Formula & Symmetry & Method & Shortfall of the RPA's cohesive energy [eV per atom] \\
\hline
gamma-eucryptite (LiAlSiO4) & Pc & derived from diffusion Monte Carlo on cohesion (with LDA's fixed nodes) and from the RPA on formation and cohesion (on r2SCAN's orbitals) & 0.28 \\
Te$_{2}$O$_{5}$ & P2$_{1}$, #4 & derived from diffusion Monte Carlo on cohesion (with LDA's fixed nodes) and from the RPA on formation and cohesion (on r2SCAN's orbitals) & -0.07 \\
CHCl3 & Pnma & derived from diffusion Monte Carlo on cohesion (with LDA's fixed nodes) and from the RPA on formation and cohesion (on r2SCAN's orbitals) & 0.19 \\
BaSe$_{2}$S & P2$_{1}$, #4 & derived from diffusion Monte Carlo on cohesion (with LDA's fixed nodes) and from the RPA on formation and cohesion (on r2SCAN's orbitals) & 0.14 \\
Ba3SiO5 & I4/mcm & derived from diffusion Monte Carlo on cohesion (with LDA's fixed nodes) and from the RPA on formation and cohesion (on r2SCAN's orbitals) & 0.21 \\
MgCaBaP$_{2}$ & Cmc2$_{1}$, #36 & derived from diffusion Monte Carlo on cohesion (with LDA's fixed nodes) and from the RPA on formation and cohesion (on r2SCAN's orbitals) & 0.07 \\
Mg$_{4}$Te$_{3}$Se & Pm-3m, #221 & derived from diffusion Monte Carlo on cohesion (with LDA's fixed nodes) and from the RPA on formation and cohesion (on r2SCAN's orbitals) & 0.17 \\
BeSiP2 & I-42d & derived from diffusion Monte Carlo on cohesion (with LDA's fixed nodes) and from the RPA on formation and cohesion (on r2SCAN's orbitals) & 0.08 \\
NaLi2BP2O8 & P-1 & derived from diffusion Monte Carlo on cohesion (with LDA's fixed nodes) and from the RPA on formation and cohesion (on r2SCAN's orbitals) & 0.24 \\
Ba$_{2}$TeSe$_{2}$ & I4/mmm, #139 & derived from diffusion Monte Carlo on cohesion (with LDA's fixed nodes) and from the RPA on formation and cohesion (on r2SCAN's orbitals) & 0.10 \\
BaP$_{3}$ & C2/m, #12 & derived from diffusion Monte Carlo on cohesion (with LDA's fixed nodes) and from the RPA on formation and cohesion (on r2SCAN's orbitals) & 0.02 \\
Ca$_{3}$BN$_{3}$ & P4/mmm, #123 & derived from diffusion Monte Carlo on cohesion (with LDA's fixed nodes) and from the RPA on formation and cohesion (on r2SCAN's orbitals) & 0.26 \\
Ba$_{2}$O$_{2}$F$_{2}$ & C2/m, #12 & derived from diffusion Monte Carlo on cohesion (with LDA's fixed nodes) and from the RPA on formation and cohesion (on r2SCAN's orbitals) & 0.18 \\
NaCN$_{2}$H & Pbcm, #57 & derived from diffusion Monte Carlo on cohesion (with LDA's fixed nodes) and from the RPA on formation and cohesion (on r2SCAN's orbitals) & 0.22 \\
Ba$_{2}$PCl & R-3m, #166 & derived from diffusion Monte Carlo on cohesion (with LDA's fixed nodes) and from the RPA on formation and cohesion (on r2SCAN's orbitals) & 0.09 \\
barite-type CaSO$_{4}$ & Pnma, #62 & derived from diffusion Monte Carlo on cohesion (with LDA's fixed nodes) and from the RPA on formation and cohesion (on r2SCAN's orbitals) & 0.30 \\
Ba$_{2}$Sb$_{2}$O$_{7}$ & Imma, #74 & derived from diffusion Monte Carlo on cohesion (with LDA's fixed nodes) and from the RPA on formation and cohesion (on r2SCAN's orbitals) & 0.31 \\
AlSiCN & Pmn21 & derived from diffusion Monte Carlo on cohesion (with LDA's fixed nodes) and from the RPA on formation and cohesion (on r2SCAN's orbitals) & 0.30 \\
AlNaSi$_{2}$O$_{6}$ jadeite & - & derived from diffusion Monte Carlo on cohesion (with LDA's fixed nodes) and from the RPA on formation and cohesion (on r2SCAN's orbitals) & 0.31 \\
BN & P63/mmc & derived from diffusion Monte Carlo on cohesion (with LDA's fixed nodes) and from the RPA on formation and cohesion (on r2SCAN's orbitals) & 0.37 \\
Al$_{5}$Sb$_{3}$Te$_{3}$ & Pmm2, #25 & derived from diffusion Monte Carlo on cohesion (with LDA's fixed nodes) and from the RPA on formation and cohesion (on r2SCAN's orbitals) & 0.16 \\
Mg$_{4}$TeSe$_{3}$ & R3m, #160 & derived from diffusion Monte Carlo on cohesion (with LDA's fixed nodes) and from the RPA on formation and cohesion (on r2SCAN's orbitals) & 0.21 \\
MgSiO3 & Pbcn & derived from diffusion Monte Carlo on cohesion (with LDA's fixed nodes) and from the RPA on formation and cohesion (on r2SCAN's orbitals) & 0.30 \\
SrNaP & P-62m, #189 & derived from diffusion Monte Carlo on cohesion (with LDA's fixed nodes) and from the RPA on formation and cohesion (on r2SCAN's orbitals) & 0.07 \\
MgCaBaAs$_{2}$ & Cmc2$_{1}$, #36 & derived from diffusion Monte Carlo on cohesion (with LDA's fixed nodes) and from the RPA on formation and cohesion (on r2SCAN's orbitals) & 0.15 \\
SbTeBr & P3m1, #156 & derived from diffusion Monte Carlo on cohesion (with LDA's fixed nodes) and from the RPA on formation and cohesion (on r2SCAN's orbitals) & 0.10 \\
As$_{2}$TeSe$_{2}$ & C2/m, #12 & derived from diffusion Monte Carlo on cohesion (with LDA's fixed nodes) and from the RPA on formation and cohesion (on r2SCAN's orbitals) & 0.04 \\
C$_{4}$H$_{7}$O$_{4}$N$_{7}$ & P-1, #2 & derived from diffusion Monte Carlo on cohesion (with LDA's fixed nodes) and from the RPA on formation and cohesion (on r2SCAN's orbitals) & 0.20 \\
CaC2 & I4/mmm & derived from diffusion Monte Carlo on cohesion (with LDA's fixed nodes) and from the RPA on formation and cohesion (on r2SCAN's orbitals) & 0.40 \\
SbSeBr & Pnma, #62 & derived from diffusion Monte Carlo on cohesion (with LDA's fixed nodes) and from the RPA on formation and cohesion (on r2SCAN's orbitals) & 0.10 \\
SrLi$_{4}$P$_{2}$ & R-3m, #166 & derived from diffusion Monte Carlo on cohesion (with LDA's fixed nodes) and from the RPA on formation and cohesion (on r2SCAN's orbitals) & 0.11 \\
C$_{2}$H$_{9}$P$_{2}$O$_{6}$N & P-1, #2 & derived from diffusion Monte Carlo on cohesion (with LDA's fixed nodes) and from the RPA on formation and cohesion (on r2SCAN's orbitals) & 0.23 \\